{"compound": "Ba2AuBi", "space_group": "Fm-3m, #225", "system": "carriers: electrons", "method": "a thermal average over PBEsol's bands (fitted to HSE06's, with spin-orbit coupling)", "conduction-band conductivity mass m*σ based on HSE06 band energies [m_0]": 0.154}
{"compound": "TlPrTe2", "space_group": "R-3m, #166", "system": "carriers: electrons", "method": "a thermal average over PBEsol's bands (fitted to HSE06's)", "conduction-band conductivity mass m*σ based on HSE06 band energies [m_0]": 0.742}